Computed values

Within HSE06@PBE, the (11-20) face of InGaS3 (R3c) (12.7 Å slab) is found to have an ionization potential of 7.29 eV.

The (100) face of θ-Al2O3 (C2/m) (5.8 Å slab) was studied in HSE06@PBE, where its ionization potential equals 8.38 eV.

Within HSE06@PBE, the (010) face of ordered Ga0.75Al0.25N (Cm) (6.4 Å slab) is found to have an ionization potential of 6.76 eV.

An ultrathin sheet of BiSbSe3 was studied in PBE+D3(BJ) (remark: doubtful), where its ionization potential equals 5.88 eV.

Within PBE+D3(BJ), an ultrathin sheet of ordered In0.25Ga0.75Se (Cm) (layer number N = 1) (remark: doubtful) is found to have an ionization potential of 5.92 eV.

The (010) surface of GeSi2N4 (P21/m) (5.9 Å film) was studied in PBE, where its ionization potential equals 6.33 eV.

A sheet of WO2 (P63/mmc) (1 layer) was studied in PBE, where its ionization potential equals 6.51 eV.

The (100) surface of beta-Ga2O3 (C2/m) (6.1 Å film) was studied in WC, where its ionization potential equals 7.12 eV.

An ultrathin sheet of GeSb2Se2Te2 (R3m) (layer number N = 1) was studied in vdW-DF-C09 (remark: doubtful), where its ionization potential equals 5.05 eV.

An ultrathin sheet of Cd2In2O5 (P-3m1) (layer number N = 1) was studied in vdW-DF-cx, where its ionization potential equals 7.87 eV.

Within PBE, the (100) face of In2GaP3 (I-4m2) (8.2 Å slab) is found to have an ionization potential of 5.20 eV.

The (11-20) face of rhombohedral GeTe (16.6 Å slab) was studied in PBE, where its ionization potential equals 4.63 eV.

Within PBEsol, the (11-20) face of LiAlS2 (P3m1) (7.5 Å slab) is found to have an ionization potential of 6.18 eV.

The (11-20) face of SnGeSSe (R3m) (8.0 Å slab) was studied in PBE0@PBE, where its ionization potential equals 5.44 eV.

Within r2SCAN+rVV10, an ultrathin sheet of ordered AlTe0.5Se0.5 (R3m) (layer number N = 1) (remark: doubtful) is found to have an ionization potential of 5.46 eV.

Within PBE, a sheet of BN is found to have an ionization potential of 5.82 eV.

Within BLYP, an ultrathin sheet of Zr2S2SeTe (remark: doubtful) is found to have an ionization potential of 4.74 eV.

The (010) face of ordered GeS0.5Te0.5 (Cm) (8.0 Å slab) was studied in PBEsol, where its ionization potential equals 4.85 eV.

Experimentally, CdSe (wurtzite, P63mc) has an ionisation energy of 6.62 eV ((110) face, photothreshold). Within PBE+D3(BJ), the (110) face of sphalerite-type CdSe (6.6 Å slab) is found to have an ionization potential of 5.66 eV.

The (111) face of vacancy-ordered double perovskite Cs2TeI6 (6.7 Å slab) was studied in PBE, where its ionization potential equals 5.84 eV.

The (0001) face of Rh2O3 (R-3c) (6.9 Å slab) was studied in PBEsol, where its ionization potential equals 4.90 eV.

Within r2SCAN+rVV10, the (100) surface of GaAl4P5 (Imm2) (7.8 Å film) is found to have an ionization potential of 5.95 eV.

Within PBEsol, the (11-20) face of ordered Cd0.5Zn0.5Se (P3m1) (8.3 Å slab) is found to have an ionization potential of 5.83 eV.

The (11-20) face of Ca2NCl (P-3m1) (3.6 Å slab) was studied in PBE, where its ionization potential equals 2.72 eV.